Simulation summary

## TiTaSi2 (Immm), Al-for-Si substitution, 1 in every 16, with +1% equibiaxial strain parallel to (010) in the ordered crystal's frame
PBEsol results
remark: doubtful: it includes the strain energy of another functional's geometry
substitution energy: 0.37 eV

## GaP, Sb-for-P substitution, substitution level 1/27
PET-OMat-S (machine-learned potential) results
substitution energy: 1.11 eV

## TiTaSi4 (C2), As substituting for Si (site 1 of 4), 1 in 20
PBEsol results
substitution energy: 1.06 eV

## ordered NaReAs0.5P0.5 (P4mm), S-for-P substitution, +3% biaxial strain in the (001) plane, 1/4 doping
PBE results
substitution energy: 0.36 eV

## MoAl5 (P-1), Ge substituting for Al (next to 9 Al and 3 Mo), 1 in 30
LDA results
remark: doubtful: it includes the strain energy of another functional's geometry
substitution energy: 0.83 eV

## ordered W0.5Mo0.5GeSi (Cmmm), Sb-for-Ge substitution, substitution level 1/12
SevenNet-0 (machine-learned potential) results
substitution energy: 1.09 eV

## TaWSe4 (P-6m2), P-for-Se substitution (next to 3 Ta), substitution level 1/16
rev-vdW-DF2 results
substitution energy: 1.29 eV

## ordered Ge1.5Si1.5N4 (C2), Al-for-Si substitution (site 2 of 2), substitution level 1/6
WC results
remark: doubtful: it includes the strain energy of another functional's geometry
substitution energy: 0.75 eV